Task: estimate the r2SCAN+rVV10 result for an adsorbed copper cluster of 4 atoms on single-layer MoSe2 (no chemical reaction with the support) (remark: this method missed its lab check).
Answer: energy of the heaped or upright form less the flat-lying form 0.08 eV

Task: estimate the ωB97M-V without VV10//ωB97X-D3(BJ) result for gaseous Ru(acac)2(CO)2 (name: bis(acetylacetonato)dicarbonylruthenium) (remark: not checked against measurements).
Answer: orientationally averaged static electronic polarizability 30.7 Å³

Task: estimate the PBEsol ΔSCF on r2SCAN+rVV10 geometries result for an F atom (bonded to C of the surface; accepting an H bond from O) of reacted F2 (split into F (on Si) and CH3F (with CH3 from the slab, with no bond to the surface)) on α-cristobalite SiO2(101) with 2.4 OSiMe3 and 2.4 OH per nm² (coverage 0.61 per nm²) (remark: its lab check passed, but had no case like this; one of several forms of this termination; other products may be lower).
Answer: F 1s binding energy (referenced to the vacuum level of the adsorbate-free surface, calibrated to one measured line) 691.72 eV

Task: estimate the ωB97M-V/SMD//B3LYP-D4 with no outer waters result for [WO3(H2SiO4)]²⁻(aq) (distorted trigonal bipyramidal, singlet, ligand bound by 2 O, protonated at O ×2; ligand, in any protonation state: silicate).
Answer: lowest Wiberg bond order from W to the ligand's O 0.34, highest Wiberg bond order from W to the ligand's O 0.55, smallest Wiberg bond order between W and an oxo ligand 1.43 and maximum W–O(oxo) Wiberg bond index (WBI) 1.44

Q: What does ωB97X-D3(BJ) give for gaseous GeMe2(OH)2⁺ (doublet, cation of: dihydroxydimethylgermane)?
A: The highest Hirshfeld spin population on one methyl ligand is 0.64 and the Hirshfeld spin population ρs of each hydroxo group is 0.08.

Q: What does r2SCAN give for interstitial Si diffusion in titanium [P63/mmc, no. 194] (remark: this method missed its lab check)?
A: The highest saddle-point energy relative to the substitutional solute is 2.60 eV.

Q: What does transition-state theory on RPBE with PBEsol's prefactor give for a Ru monomer at a triangular-microfacet B step of Ru(0001) with every third edge atom replaced by In (remark: the same calculation in r2SCAN+rVV10 missed its lab check on barriers; the adatom is metastable, as it's lower once it enters or rearranges the surface; functionals disagree on its spin; the added element's arrangement is assumed)?
A: The periphery-diffusion hopping rate per path along the foot of the step at 25 °C is 7e-06 s⁻¹, the periphery-diffusion hopping rate per path along the foot of the step at 100 °C is 0.022 s⁻¹, the periphery-diffusion hopping rate per path along the foot of the step at 250 °C is 220 s⁻¹ and the periphery-diffusion hopping rate per path along the foot of the step at 400 °C is 35000 s⁻¹.

Q: What does r2SCAN give for zinc sulfide(110) surface [F-43m, no. 216] (bulk cleaved between layers separated by 1.91 Å, 19.1 Å slab with Zn and S in each outermost layer, after relaxation in the 1×1 cell, S lying 2.05 Å inward of the outermost atom)?
A: The out-of-plane displacement Δz from the bulk site (positive outward) is -0.02 Å, the magnitude of the lateral shift from the unrelaxed bulk position is 0.01 Å, the net Bader charge is -0.94 e and the closest S-Zn contact is 2.278 Å.

Task: estimate the a mean-field microkinetic model on rev-vdW-DF2 (worse than guessing on published processes) result for Co(CO)3(NO)/Si3H8 thermal ALD of CoSi (Co(CO)3(NO) dosed first) on Co/Si-terminated CoSi(100) (doses: 10 Pa for 2 s then 100 Pa for 10 s, with 5 s purges) (remark: this model missed its lab check; growth from the precursor alone may be false; the model has no sink for the precursor's carbon, so any that stays limits growth; saturation is unsure, as dense layers rebuild the surface; no growth of CoSi, with solid Si3N4 favoured; that may be false, as this functional puts deposition too far uphill).
Answer: net Co deposition per ALD cycle at 100 °C 0.00 atoms/nm² and net Si deposition per ALD cycle at 100 °C 0.00 atoms/nm²

Task: estimate the RPBE//rev-vdW-DF2 result for the Ta(CO)* → Ta* + CO* step on silicon-terminated TaSi2(10-12) (remark: this method puts whole depositions too far uphill; the surface itself rearranges).
Answer: ΔE of reaction with adsorbates at infinite separation 0.62 eV

Q: What does RPBE give for the Σ3 (110) twist grain boundary in rock-salt TaC (remark: not checked against measurements)?
A: The W_sep (work of separation) is 2.93 J/m².

Task: estimate the transition-state theory on HSE06-D3(BJ)//r2SCAN+rVV10 result for the reaction Si2H6(g) → SiH3* + SiH3* (dissociative adsorption; the two halves go to neighbouring atoms of two dimers in one row) at whichever two nearby dimer atoms give the lowest path (bare Ge and bare Ge) on otherwise bare Si(001)-2×1 surface with a full top layer of Ge atoms (A = 2.36 nm² per surface cell) (remark: r2SCAN+rVV10 missed its lab check on barriers; a lower path may exist).
Answer: log10(rate/s⁻¹) per free site from the gas at 1 Torr, 400 °C -0.4, log10(rate/s⁻¹) per free site from the gas at 1 Torr, 600 °C 0.1, log10(rate/s⁻¹) per free site from the gas at 1 Torr, 800 °C 0.4, log10(rate/s⁻¹) per free site from the gas at 1 Torr, 1000 °C 0.7, log10 k_ads→TS (k in s⁻¹) at 400 °C 5.0 and log10 k_ads→TS (k in s⁻¹) at 600 °C 6.5

Q: What does r2SCAN-D4/SMD//B3LYP-D4 give for the aqueous cleavage of the Sn-O bond of Sn(OH)3-OSn(OH)3 (a cluster model of SnO2) by oxalic acid (1 M etchant, 3 more waters treated explicitly, bond from the metal to the incoming group forms first) (remark: this method missed its lab check; the change with temperature is unreliable; rough, as its top isn't a saddle; the metal has fewer neighbors than in many solids, so may react far more easily than its film; the metal may hold too few waters; ωB97M-V's barriers on metals are below measured ones; forms with a further bridge, which can be much lower, were left out)?
A: The log10 of the reaction rate per bond in 1/s from the Eyring equation at 80 °C with 1 M etchant is 4.4.

Q: What does PBEsol on r2SCAN+rVV10 geometries give for the 180° DW on (10-10) in wurtzite-type Ga0.500Sc0.500N (IDB* boundary (zigzag), random-alloy model with 216 sites, one configuration only) (remark: not checked against measurements)?
A: The EDW is 158 mJ/m² and the average Peierls-type barrier for one-step motion of a flat domain wall is 152 mJ/m².

Q: What does rev-vdW-DF2//r2SCAN+rVV10 give for the etch step *Zr + *OH + HF(g) → *Zr-F + H2O(g) (HF turning OH into H2O; once the site has reacted with 1 HF) on clean m-ZrO2(-111) (surface area of 1.33 nm² per cell) (remark: not checked against measurements)?
A: The E_rxn, isolated reactants to isolated products is -0.38 eV, the reaction energy before product desorption, relative to the separated reactants is -1.07 eV and the ΔE_des of the gaseous product is 0.69 eV.

Q: What does rev-vdW-DF2 give for SiH2F2* → SiHF2* + H* on the Ni/Si-terminated NiSi(010) surface (lattice parameters b < a < c) (remark: not checked against measurements)?
A: The ΔE of reaction with adsorbates at infinite separation is -0.48 eV.

Task: estimate the optB88-vdW//rev-vdW-DF2 result for Zn(C2H5)F/W(110) (remark: the same calculation in rev-vdW-DF2 missed its lab check on binding energies; an adsorbate has partly split).
Answer: free energy of adsorption with harmonic vibrational contributions at 200 °C and 10 Pa -0.94 eV, free energy of adsorption with harmonic vibrational contributions at 300 °C and 10 Pa -0.71 eV and free energy of adsorption with harmonic vibrational contributions at 400 °C and 10 Pa -0.47 eV

Q: What does r2SCAN+rVV10 give for the rutile polymorph of TiO2 ((110) film clamped to the lattice of WO2, space group Imma) (remark: not checked against measurements)?
A: The ΔE_strain relative to the unstrained structure is 198.8 meV per formula unit, the ⟨σ∥⟩ (tension positive) is -9.1 GPa, the strain applied to the film plane via the basal-plane lattice parameter (tension positive) is 6.62 % and the in-plane lattice-mismatch strain via c (negative if compressive) is -6.06 %.

Task: estimate the ωB97X-D3(BJ) result for gaseous SiCl3(OMe)⁻ (doublet, anion of: trichloro(methoxy)silane).
Answer: shortest centre–ligand Si–Cl bond distance 2.134 Å, longest center-to-ligand Si–Cl distance 2.291 Å, Si-O internuclear distance 1.659 Å, minimum Cl-Si-Cl angle 97 °, largest ∠Cl–Si–Cl 157 ° and θ_min(Cl–Si–O) 94 °

Task: estimate the r2SCAN result for an O atom (bonded to 1 In, 1 Ga and 2 Zn; 2.47 Å from the defect) at an O vacancy (charge +2; the missing O was bonded to 3 In and 1 Zn; nearest metals In at 2.1 Å, Zn at 2.2 Å, In at 2.4 Å, In at 2.9 Å and Ga at 3.0 Å) in amorphous InGaZnO4 (remark: not checked against measurements; a learned potential made the glass; without the cell's charged background, about 0.2 eV higher per unit of positive charge; with the core hole its sign may differ).
Answer: initial-state ΔBE(O 1s) vs. the O mean in the defect-free film 0.64 eV and O 1s binding energy shift in the initial-state approximation, relative to the same atom without the defect 0.55 eV

Task: estimate the r2SCAN result for a Zn atom (bonded to 4 O; 3.91 Å from the defect) at an O vacancy (charge +2; the missing O was bonded to 4 Zn; nearest metals Zn at 2.1 Å, Zn at 2.5 Å, Zn at 2.6 Å, Zn at 2.7 Å and Zn at 3.7 Å) in amorphous InZnO_x (In/Zn = 1/5) (remark: not checked against measurements; a learned potential made the glass; includes a lasting rearrangement of the glass; without the cell's charged background, about 0.2 eV higher per unit of positive charge; with the core hole its sign may differ).
Answer: initial-state ΔBE(Zn 1s) vs. the Zn mean in the defect-free film -0.17 eV and Zn 1s binding energy shift in the initial-state approximation, relative to the same atom without the defect 0.43 eV

Q: What does PBE0-D3(BJ)//ωB97X-D3(BJ) give for the gas-phase ion-pair formation e⁻ + TiH2F2 → TiH2F⁺ (rearranged) + F⁻ + e⁻ (remark: not checked against measurements)?
A: The thermodynamic threshold (T = 0 K) is 10.22 eV.

Task: estimate the harmonic transition-state theory on RPBE//rev-vdW-DF2 result for SiFN(CH3)2* → SiN(CH3)2* + F* on the Si-terminated NiSi2(111) surface.
Answer: log₁₀ of the forward rate constant kf (s⁻¹) at 200 °C 7.9, log₁₀ of the forward rate constant kf (s⁻¹) at 300 °C 9.1, log₁₀ of the forward rate constant kf (s⁻¹) at 400 °C 9.9 and log10 of the reverse reaction rate per site in s⁻¹ at unit coverages and 300 °C 7.0

Q: What does ωB97X-D3(BJ) give for gaseous MoCl2(CO)3 (name: tricarbonyldichloromolybdenum) (remark: a ground state's spin is unsure)?
A: The shortest centre–ligand Mo–Cl bond distance is 2.288 Å, the longest center-to-ligand Mo–Cl distance is 2.329 Å, the shortest centre–ligand Mo–C bond distance is 1.983 Å, the longest center-to-ligand Mo–C distance is 2.015 Å, the minimum C-Mo-C angle is 77 ° and the largest ∠C–Mo–C is 101 °.